* VCr2 (010) surface [Cmcm, No. 63], 18.2 Å thick layer: DFT-LDA E_vac − E_F 4.70 eV
* Rb3HCl2, (11-20) surface slab, slab thickness ca. 9 Å, Miller indices {110} in the underlying cubic lattice, Tl substitution at the outermost Rb positions: DFT (PBEsol) ionization potential (IP) 4.06 eV
* ScZrP2 [P4/mmm, No. 123]: PET-OMAD-S (machine-learned potential) bulk modulus B 122 GPa
* Sr2AgCu3P4 [P-4m2, No. 115], neutral point defect Va(Cu) (4-fold site), supercell size: 30 atoms, reference: pure elements: r2SCAN meta-GGA E_form 0.61 eV
* Pb3Sn2S3Te2 [Cm, No. 8], point defect Se(S) (next to 5 Pb and 1 Sn), 1 out of 9: DFT (PBEsol) energy of substitution 0.02 eV
* ZnIn2SnSb4 (100) surface [I-42m, No. 121], 6.4 Å thick layer: PET-MAD-S 1.6 (machine-learned potential) surface energy per unit area 0.68 J/m2
* Ag4Al3GaS8 [C2, No. 5]: HSE06 hybrid DFT computed band gap E_g 2.92 eV
* InMnF3 (100) surface [Ama2, No. 40], 8.1 Å thick layer: HSE06 hybrid DFT (remark: not the ground state) ionization potential (IP) 6.12 eV
* La4Br5Cl [C2/m, No. 12], neutral point defect Va(La) (next to 4 Br and 2 Cl), simulation box of 30 atoms: r2SCAN meta-GGA average displacement of first-nearest-neighbor atoms away from the defect site -0.080 angstrom, displacement d_max of the most displaced host atom 0.396 angstrom
* MgHg2SSe2 (100) surface [Cmc21, No. 36], 12.7 Å thick layer: DFT (PBEsol) conduction band minimum below the vacuum level 4.70 eV
* LaSbP2 (010) surface [Cm, No. 8], 7.9 Å thick layer: LAK (remark: doubtful: it includes the strain energy of another functional's geometry) surface energy per unit area 0.72 J/m2
* Sr2Au3Ag [Cm, No. 8]: MACE-MPA-0 (machine-learned potential) G_H 16.45 GPa, Young's modulus (Voigt–Reuss–Hill average) 43.72 GPa, VRH Poisson's ratio 0.329, longitudinal acoustic velocity (polycrystalline average) 2.619 km s⁻¹, transverse elastic wave velocity in the polycrystal 1.321 km s⁻¹, Debye temperature from elastic constants 149.5 K